Simulation summary

LAK on r²SCAN geometries run on amorphous In-Ga-Zn-O (In:Ga:Zn = 2:1:1), O atom (bonded to 2 In, 1 Ga and 1 Zn; 2.79 Å from the defect) at an O vacancy with one H 3.7 Å away (charge -1; as H on metal; the missing O was bonded to 1 In, 1 Ga and 1 Zn; the metals nearest to the vacant site are In at 2.2 Å, In at 2.6 Å, Ga at 3.3 Å, Zn at 3.6 Å and Ga at 3.8 Å) (remark: such values missed their lab check; a learned potential made the glass; it may ionize in a larger cell; metals trap two of the electrons, and in HSE06 such forms are almost never as stable as charge +1; includes a lasting rearrangement of the glass) finished: NQCC C_Q for ¹⁷O = -0.98 MHz
HSE06 on r²SCAN+rVV10 geometries run on α-PbO2-type TiO2 with 1 Ga for Ti and 1 Cl for O in 16 formula units, lowest arrangement found, stress-free (remark: the same calculation in r2SCAN+rVV10 missed its lab check; the rutile cell can't hold a distortion that may lower it; these methods wrongly put other TiO2 phases below rutile; the α-PbO2-type cell's phonons weren't tested) finished: energy relative to rutile = 17.0 meV per formula unit